Simulation summary

- LiSb$_{3}$O$_{4}$Br$_{2}$ (Amm2, orthorhombic), on the lattice of LiSb3O4Cl2: r²SCAN lowest optical phonon at the zone centre (negative if imaginary) 77.06 cm⁻¹, mean electronic relative permittivity 5.981, long-wavelength refractive index (mean over directions) 2.446
- K$_{2}$PdSe$_{2}$ (Cmc2$_{1}$, orthorhombic), on the lattice of K2PdS2: GGA-PBEsol lowest optical phonon at the zone centre (negative if imaginary) 21.35 cm⁻¹, mean electronic relative permittivity 6.554, long-wavelength refractive index (mean over directions) 2.560
- Y$_{2}$S$_{2}$BrI (Pmm2, orthorhombic): PET-OMat-S+D3(BJ) (machine-learned potential) lowest optical phonon at the zone centre (negative if imaginary) 40.54 cm⁻¹
- Ag2HgGeS2Se2 (Fmm2): r²SCAN lowest optical phonon at the zone centre (negative if imaginary) 11.65 cm⁻¹